{"formula": "CaTaTe3", "sg": "P63/mmc", "case": "on the lattice of SrTaTe3", "xc": "PBEsol", "density of states N(E) averaged over approximately E_F ± 0.2 eV [states/eV per atom]": 0.495}
{"formula": "Hf2Ag", "sg": "I4/mmm", "xc": "LDA", "density of states N(E) averaged over approximately E_F ± 0.2 eV [states/eV per atom]": 0.425, "Fermi velocity averaged over the Fermi surface [10⁵ m/s]": 4.869}
{"formula": "SrAu₂As₂", "sg": "P4/nmm", "xc": "PBEsol", "density of states N(E) averaged over approximately E_F ± 0.2 eV [states/eV per atom]": 0.373}
{"formula": "ZrBr2", "sg": "Fm-3m", "xc": "PBE", "density of states N(E) averaged over approximately E_F ± 0.2 eV [states/eV per atom]": 2.144, "Fermi velocity averaged over the Fermi surface [10⁵ m/s]": 1.474}
{"formula": "MoReSe4", "case": "sheet", "xc": "r²SCAN", "density of states N(E) averaged over approximately E_F ± 0.2 eV [states/eV per atom]": 0.405}
{"formula": "PbHfH₆", "sg": "C2/m", "case": "on the lattice of CaHfH6", "xc": "PBEsol", "density of states N(E) averaged over approximately E_F ± 0.2 eV [states/eV per atom]": 0.098}
{"formula": "AgCuNiSn", "sg": "R3m", "case": "at 10 GPa", "xc": "LDA", "density of states N(E) averaged over approximately E_F ± 0.2 eV [states/eV per atom]": 0.397}
{"formula": "HfZrCrN₃", "sg": "P3m1", "xc": "RPBE", "density of states N(E) averaged over approximately E_F ± 0.2 eV [states/eV per atom]": 0.341, "spin polarization ratio near the Fermi energy [%]": -6.25, "maximum site-projected spin moment [Bohr magnetons]": 2.294}
{"formula": "TiTaC₂", "sg": "R3̄m", "case": "on the lattice of ZrTaC2", "xc": "PBEsol", "density of states N(E) averaged over approximately E_F ± 0.2 eV [states/eV per atom]": 0.337, "Fermi velocity averaged over the Fermi surface [10⁵ m/s]": 6.136}
{"formula": "GeSi6C", "sg": "Pm", "xc": "LDA", "density of states N(E) averaged over approximately E_F ± 0.2 eV [states/eV per atom]": 0.085}
{"formula": "Sr2ZrNbO6", "sg": "P4/mmm", "case": "on the lattice of Sr2TiNbO6", "xc": "PBE+U", "density of states N(E) averaged over approximately E_F ± 0.2 eV [states/eV per atom]": 0.199}
{"formula": "Nb₃MoRu₄", "sg": "Pmmm", "case": "at 5 GPa", "xc": "PBEsol", "density of states N(E) averaged over approximately E_F ± 0.2 eV [states/eV per atom]": 1.234}
{"formula": "LiCaAgAl", "sg": "F-43m", "case": "at 7.5 GPa", "xc": "PBE", "density of states N(E) averaged over approximately E_F ± 0.2 eV [states/eV per atom]": 0.534, "Fermi velocity averaged over the Fermi surface [10⁵ m/s]": 4.697}
{"formula": "AgGaOS", "sg": "P3m1", "case": "at 7.5 GPa", "xc": "BLYP", "density of states N(E) averaged over approximately E_F ± 0.2 eV [states/eV per atom]": 0.340}
{"formula": "CuSbF₂Cl₂", "sg": "P4mm", "xc": "LDA", "density of states N(E) averaged over approximately E_F ± 0.2 eV [states/eV per atom]": 0.116}
{"formula": "TiFe3O6", "sg": "R3", "xc": "PBE", "density of states N(E) averaged over approximately E_F ± 0.2 eV [states/eV per atom]": 0.605, "spin polarization ratio near the Fermi energy [%]": -61.38, "maximum site-projected spin moment [Bohr magnetons]": 3.595}
{"formula": "Pd₄SiGe₃", "sg": "Pm", "case": "at 5 GPa", "xc": "LDA", "density of states N(E) averaged over approximately E_F ± 0.2 eV [states/eV per atom]": 0.234}
{"formula": "LiAg₅Sn₂", "sg": "Pm", "xc": "LAK", "density of states N(E) averaged over approximately E_F ± 0.2 eV [states/eV per atom]": 0.238}
{"formula": "Ba₂BiSbS₆", "sg": "Fm3̄m", "xc": "PBE", "density of states N(E) averaged over approximately E_F ± 0.2 eV [states/eV per atom]": 0.308}
{"formula": "Hg₃B₂Ge₃C₂", "sg": "P6̄m2", "xc": "r²SCAN+rVV10", "remark": "doubtful", "density of states N(E) averaged over approximately E_F ± 0.2 eV [states/eV per atom]": 0.293}
{"formula": "TaWRu3Co3", "sg": "P4mm", "case": "+1.5% biaxial strain in the (001) plane, other dimensions held", "xc": "revTPSS", "density of states N(E) averaged over approximately E_F ± 0.2 eV [states/eV per atom]": 0.865, "total energy per atom referenced to zero strain [meV atom⁻¹]": 11.42, "mean in-plane normal stress in the tension-positive convention [GPa]": 9.380}
{"formula": "AuZr2", "sg": "I4/mmm", "xc": "RPBE", "density of states N(E) averaged over approximately E_F ± 0.2 eV [states/eV per atom]": 0.525, "Fermi velocity averaged over the Fermi surface [10⁵ m/s]": 4.132}
{"formula": "Ta₂PbSiGe₄", "sg": "P4̄2m", "xc": "PBE", "density of states N(E) averaged over approximately E_F ± 0.2 eV [states/eV per atom]": 0.683}
{"formula": "CaCu₂Ge₂", "sg": "I4/mmm", "case": "on the lattice of CaCu2Si2", "xc": "r²SCAN", "density of states N(E) averaged over approximately E_F ± 0.2 eV [states/eV per atom]": 0.270}